Computed values

| crystal | system | theory | remark | result |
|---|---|---|---|---|
| initially bare Ag(111), after adsorbing 3.5 Cl per nm² | reaction 1/2 Cl2(g) → Cl(surface), 0.86 nm² cell | rev-vdW-DF2//r2SCAN+rVV10 | r2SCAN+rVV10 missed its lab check | average reaction energy from zero to this coverage -1.67 eV; mean energy of reaction for raising the coverage from 1.2 per nm² to this value -1.68 eV |
| I-covered Al(110) at a coverage of 8.9 I atoms/nm², starting from the clean surface | reaction I(g) → I(surface), 0.90 nm² cell | r2SCAN+rVV10 | this method missed its lab check; a rebuilt layer, which a real surface needn't reach | average reaction energy from zero to this coverage -2.58 eV |
| AlN(0001) with a mixed termination of 75% Al–NH2 and 25% Al–NH3, after Br replaces 6.0 × 10¹⁴ NH2 per cm² | reaction NH2(surface) + HBr(g) → Br(surface) + NH3(g), 1.00 nm² cell | (RPA+rSE)@PBEsol//r2SCAN+rVV10 | not checked against measurements; a rebuilt layer, which a real surface needn't reach; the polar slab has an unscreened field | average reaction energy from zero to this coverage -0.66 eV |
| O-adsorbed Ge(100) (θ = 6.3 O/nm², clean starting surface: p(2×2), buckled dimers) | reaction 1/2 O2(g) → O(surface), 1.28 nm² cell | r2SCAN+rVV10 | this method missed its lab check on metals; a rebuilt layer, which a real surface needn't reach | average reaction energy from zero to this coverage -2.76 eV; mean energy of reaction for raising the coverage from 3.1 per nm² to this value -2.89 eV |
| initially bare Ir(100), after adsorbing 3.4 H per nm² | reaction H(g) → H(surface), 1.18 nm² cell | r2SCAN+rVV10 | this method missed its lab check | average reaction energy from zero to this coverage -3.15 eV |
| initially bare Ni(111), after adsorbing 9.6 S per nm² | reaction S(g) → S(surface), 0.62 nm² cell | r2SCAN+rVV10 | this method missed its lab check; a rebuilt layer, which a real surface needn't reach; its electronic state is in doubt | average reaction energy from zero to this coverage -4.71 eV |
| Cl-terminated Si(111) (one Cl per top Si atom) with 1.7 Cl per nm² additionally adsorbed | reaction 1/2 Cl2(g) → Cl(surface), 1.15 nm² cell | rev-vdW-DF2//r2SCAN+rVV10 | r2SCAN+rVV10 missed its lab check on metals; a rebuilt layer, which a real surface needn't reach | average reaction energy from zero to this coverage -0.41 eV |
| Cl-substituted a-InGaZnO4 (initially bare, 3.4 O nm⁻² replaced, 2 Cl for each) | reaction O(surface) + 2 HCl(g) → 2 Cl(surface) + H2O(g), 1.16 nm² cell | HSE06//r2SCAN+rVV10 | not checked against measurements; a rebuilt layer, which a real surface needn't reach; one patch of a glass that a learned potential made | average reaction energy from zero to this coverage -2.19 eV; mean energy of reaction for raising the coverage from 1.7 per nm² to this value -1.72 eV |
| hydroxylated monoclinic ZrO2(-111), with 4.5 bridging OH per nm², after adsorbing 4.5 HF per nm² | reaction HF(g) → HF(surface, split or whole), 1.33 nm² cell | r2SCAN+rVV10 | not checked against measurements; a rebuilt layer, which a real surface needn't reach | average reaction energy from zero to this coverage -1.78 eV; mean energy of reaction for raising the coverage from 3.0 per nm² to this value -1.72 eV |
| α-cristobalite SiO2(101) with 4.9 single silanols per nm², after replacing 1.2 OH per nm² by F | reaction OH(surface) + 1/2 F2(g) → F(surface) + 1/2 O2(g) + 1/2 H2(g), 1.63 nm² cell | r2SCAN+rVV10 | not checked against measurements | average reaction energy from zero to this coverage -0.68 eV |
| initially bare Pt(111), after adsorbing 1.2 Br per nm² | reaction Br(g) → Br(surface), 0.80 nm² cell | RPBE//r2SCAN+rVV10 | r2SCAN+rVV10 missed its lab check; r2SCAN+rVV10's magnetism here may be an artefact | average reaction energy from zero to this coverage -2.07 eV |
| F-covered RuAl(110) at a coverage of 12.0 F atoms/nm², starting from the clean surface | reaction 1/2 F2(g) → F(surface), 1.00 nm² cell | RPBE//r2SCAN+rVV10 | r2SCAN+rVV10 missed its lab check; a rebuilt layer, which a real surface needn't reach; r2SCAN+rVV10's magnetism here may be an artefact | average reaction energy from zero to this coverage -3.76 eV; mean energy of reaction for raising the coverage from 8.0 per nm² to this value -3.86 eV |
| HCl/hydroxylated In2O3(111) (bixbyite, 2.3 HCl per nm² adsorbed on a surface with 3.4 bridging OH per nm²) | reaction HCl(g) → HCl(surface, split or whole), 1.78 nm² cell | RPBE//r2SCAN+rVV10 | not checked against measurements; a rebuilt layer, which a real surface needn't reach | average reaction energy from zero to this coverage -1.06 eV; mean energy of reaction for raising the coverage from 1.1 per nm² to this value -0.80 eV |
| TiO2(101) (anatase, initially bare) after HBr adsorption to a surface coverage of 1.7 per square nanometer | reaction HBr(g) → HBr(surface, split or whole), 1.16 nm² cell | HSE06//r2SCAN+rVV10 | not checked against measurements | average reaction energy from zero to this coverage -0.97 eV; mean energy of reaction for raising the coverage from 0.9 per nm² to this value -1.10 eV |
| F-covered W(110) at a coverage of 21.2 F atoms/nm², starting from the clean surface | reaction HF(g) → F(surface) + 1/2 H2(g), 0.85 nm² cell | rev-vdW-DF2//r2SCAN+rVV10 | r2SCAN+rVV10 missed its lab check; a rebuilt layer, which a real surface needn't reach | average reaction energy from zero to this coverage -0.92 eV |
| monolayer MoS2 with 8.6 S per nm² replaced by Cl | reaction S(surface) + HCl(g) + 1/2 H2(g) → Cl(surface) + H2S(g), 1.40 nm² cell | r2SCAN+rVV10 | not checked against measurements; a rebuilt layer, which a real surface needn't reach | average reaction energy from zero to this coverage 1.18 eV; mean energy of reaction for raising the coverage from 5.7 per nm² to this value 0.59 eV |
| hydroxylated wurtzite-structure ZnO(0001) with 5.6 bridging OH per nm², following replacement of 1.8 OH per nm² with Br | reaction OH(surface) + HBr(g) → Br(surface) + H2O(g), 1.08 nm² cell | RPBE//r2SCAN+rVV10 | not checked against measurements; a rebuilt layer, which a real surface needn't reach; the polar slab has an unscreened field | average reaction energy from zero to this coverage -1.28 eV; mean energy of reaction for raising the coverage from 0.9 per nm² to this value -1.23 eV |
| Br-covered NiAl(110) at a coverage of 13.0 Br atoms/nm², starting from the clean surface | reaction HBr(g) → Br(surface) + 1/2 H2(g), 0.92 nm² cell | RPBE//r2SCAN+rVV10 | r2SCAN+rVV10 missed its lab check; a rebuilt layer, which a real surface needn't reach | average reaction energy from zero to this coverage -0.61 eV |
| initially bare Si0.5Ge0.5(100), with buckled dimers (p(2×2)), after adsorbing 1.6 F per nm² | reaction 1/2 F2(g) → F(surface), 1.23 nm² cell | (RPA+rSE)@PBEsol//r2SCAN+rVV10 | r2SCAN+rVV10 missed its lab check on metals; one random arrangement of the alloy | average reaction energy from zero to this coverage -4.58 eV |
| 4H-SiC(0001), with one H on each top Si atom, after adsorbing 1.0 O per nm² | reaction H2O(g) → O(surface) + H2(g), 0.98 nm² cell | HSE06//r2SCAN+rVV10 | r2SCAN+rVV10 missed its lab check on metals; on the hexagonally stacked one of this polytype's two terraces | average reaction energy from zero to this coverage -0.71 eV |
| hydroxylated monoclinic HfO2(001), with 7.6 bridging OH per nm², after replacing 0.9 OH per nm² by Br | reaction OH(surface) + 1/2 Br2(g) → Br(surface) + 1/2 O2(g) + 1/2 H2(g), 1.05 nm² cell | RPBE//r2SCAN+rVV10 | not checked against measurements | average reaction energy from zero to this coverage 1.65 eV |
| initially bare CoSi2(111), ending in a Si-Co-Si trilayer, after adsorbing 8.2 H per nm² | reaction 1/2 H2(g) → H(surface), 1.10 nm² cell | r2SCAN+rVV10 | not checked against measurements | average reaction energy from zero to this coverage -0.56 eV; mean energy of reaction for raising the coverage from 3.6 per nm² to this value -0.48 eV |
| O-covered Rh(100) at a coverage of 7.0 O atoms/nm², starting from the clean surface | reaction 1/2 O2(g) → O(surface), 1.15 nm² cell | rev-vdW-DF2//r2SCAN+rVV10 | r2SCAN+rVV10 missed its lab check | average reaction energy from zero to this coverage -2.06 eV; mean energy of reaction for raising the coverage from 3.5 per nm² to this value -1.91 eV |
| H-covered Ru(0001) at a coverage of 11.9 H atoms/nm², starting from the clean surface | reaction 1/2 H2(g) → H(surface), 0.76 nm² cell | r2SCAN+rVV10 | this method missed its lab check | average reaction energy from zero to this coverage -0.68 eV; mean energy of reaction for raising the coverage from 7.9 per nm² to this value -0.65 eV |
| H-covered TiN(100) at a coverage of 1.4 H atoms/nm², starting from the clean surface | reaction 1/2 H2(g) → H(surface), 0.71 nm² cell | r2SCAN+rVV10 | not checked against measurements | average reaction energy from zero to this coverage 0.11 eV |
| rearranged form of bare β-Ga2O3(010), after replacing 7.3 O per nm² by S | reaction O(surface) + H2S(g) → S(surface) + H2O(g), 1.37 nm² cell | HSE06//r2SCAN+rVV10 | not checked against measurements; a rebuilt layer, which a real surface needn't reach | average reaction energy from zero to this coverage -0.81 eV; mean energy of reaction for raising the coverage from 5.1 per nm² to this value -0.39 eV |
| β-Si3N4(0001) with 6.0 F and 6.0 NH per nm², after replacing 2.0 N per nm² by 3 F each | reaction N(surface) + 3 HF(g) → 3 F(surface) + NH3(g), 1.50 nm² cell | RPBE//r2SCAN+rVV10 | not checked against measurements; a rebuilt layer, which a real surface needn't reach | average reaction energy from zero to this coverage -2.10 eV; mean energy of reaction for raising the coverage from 1.3 per nm² to this value -3.08 eV |
| S-covered Cu(110) at a coverage of 5.6 S atoms/nm², starting from the clean surface | reaction H2S(g) → S(surface) + H2(g), 0.72 nm² cell | r2SCAN+rVV10 | this method missed its lab check | average reaction energy from zero to this coverage -1.86 eV |
| OH/H2O-terminated GaN(0001) (3:1, one ligand on every top Ga) after HCl adsorption at 5.7 nm⁻² | reaction HCl(g) → HCl(surface, split or whole), 1.05 nm² cell | r2SCAN+rVV10 | not checked against measurements; a rebuilt layer, which a real surface needn't reach; the polar slab has an unscreened field; the starting surface has a lower form | average reaction energy from zero to this coverage -1.42 eV; mean energy of reaction for raising the coverage from 3.8 per nm² to this value -1.96 eV |
| initially clean diamond(100)-(2×1) with symmetric dimers after adsorption of 1.0 O atoms per nm² | reaction O(g) → O(surface), 1.01 nm² cell | RPBE//r2SCAN+rVV10 | r2SCAN+rVV10 missed its lab check on metals; r2SCAN+rVV10's magnetism here may be an artefact | average reaction energy from zero to this coverage -4.80 eV |
| pristine rutile SnO2(110) after substitution of 2 Cl for each of 7.0 O/nm² | reaction O(surface) + Cl2(g) → 2 Cl(surface) + 1/2 O2(g), 1.29 nm² cell | RPBE//r2SCAN+rVV10 | not checked against measurements; a rebuilt layer, which a real surface needn't reach; sensitive to the slab's thickness | average reaction energy from zero to this coverage 0.34 eV |